{"formula": "hydroxylated (101) surface of α-cristobalite SiO₂, 4.9 OH nm⁻², all single silanols", "case": "reaction O-Cu(hfac)* + H2O → O-Cu(OH)* + Hhfac (co-reactant's ligand exchange; following O-H* + Cu(hfac)2 → O-Cu(hfac)* + Hhfac; the grafted Cu is bonded to one O of the surface), 1.63 nm² surface cell", "xc": "transition-state theory on rev-vdW-DF2//r2SCAN+rVV10", "remark": "r2SCAN+rVV10 missed its lab check on barriers; a higher saddle may lie on the way; the products lie above the transition state", "log10 of the gas-surface reaction rate in s⁻¹ per free site at a reactant gas pressure of 1 Torr and 100 °C": -3.9, "log10 of the gas-surface reaction rate in s⁻¹ per free site at a reactant gas pressure of 1 Torr and 200 °C": -2.7, "log10 of the gas-surface reaction rate in s⁻¹ per free site at a reactant gas pressure of 1 Torr and 300 °C": -1.9, "log10 of the gas-surface reaction rate in s⁻¹ per free site at a reactant gas pressure of 1 Torr and 400 °C": -1.4, "base-10 logarithm of the rate constant (s⁻¹) at 100 °C, with the adsorbed state as the initial state": -2.4, "base-10 logarithm of the rate constant (s⁻¹) at 200 °C, with the adsorbed state as the initial state": 0.8}